| Compound | Space group | Theory | Result |
|---|---|---|---|
| BaAcO2Br | I4mm | r²SCAN+rVV10 shifted to the HSE06 gap | refractive index n (λ → ∞) 1.93; high-frequency dielectric constant 3.72; index of refraction at 589 nm 1.97; long-wavelength refractive-index anisotropy 0.045; Δn(589 nm) 0.051; Abbe value 33 |
| La2NiPt3Si4 | P-4m2 | r2SCAN | D(EF) with spin-orbit interaction 0.53 per eV per atom; spin-orbit-corrected cohesive energy E_coh 5.72 eV/atom |
| WMo | P21/m | r2SCAN | reflectivity at 450 nm 56 %; reflectivity at 550 nm 58 %; reflectivity at 633 nm 57 %; reflectivity at 650 nm 57 % |
| La4Ni3Al16 | P4/mmm | r2SCAN | formation energy -0.43 eV/atom |
| TeSeI2 | Cm | r²SCAN+rVV10 | energy separation between the two highest valence bands 0.65 eV |
| BaSn2O3 | Pnna | r²SCAN + spin-orbit coupling | bandgap (r2SCAN, SOC included) 1.12 eV |
| CsPuSF2 | Cmcm | r2SCAN | bare plasma frequency ωpl 0.30 eV; root mean square (RMS) electron velocity on the Fermi surface 2.60 ×10⁵ m/s; min. plasma freq. 0.01 eV; maximum plasma frequency 0.38 eV; electrical resistivity times electron mean free path (ρ·λ) for transport along the best axis 924 ×10⁻¹⁶ Ω m²; spin polarization of the current 100 % |
| Co3NiRh4 | I4/mmm | r2SCAN | resistivity × MFP, worst axis 8.22 ×10⁻¹⁶ Ω m²; spin polarization of the current 21 % |
| Na3Ni2SnO6 | P-1 | r²SCAN+U | average net Bader charge per Na atom 0.86 e; average net Bader charge per Ni atom 1.34 e; average net Bader charge per Sn atom 2.47 e; average net Bader charge per O atom -1.29 e |
| C18H28F6O6Zn | P-1 | r²SCAN+rVV10 | per-atom electron population of the occupied Zn(3d) states 10; DOS-weighted average of E − E_VBM over occupied Zn 3d states -4.07 eV; per-atom electron population of the occupied H(1s) states 0.7; DOS-weighted average of E − E_VBM over occupied H 1s states -4.85 eV; per-atom electron population of the occupied C(2p) states 2.7; DOS-weighted average of E − E_VBM over occupied C 2p states -4.75 eV |
| CsLiUTe3 | Cmcm | r²SCAN+rVV10 | net magnetic moment μ 0.33 Bohr magnetons per atom |
| Zn2(BO3)Cl | R-3c | r2SCAN | E_hull 14 meV/atom; cohesive energy per atom 4.64 eV/atom; calculated density 2.96 g/cm3 |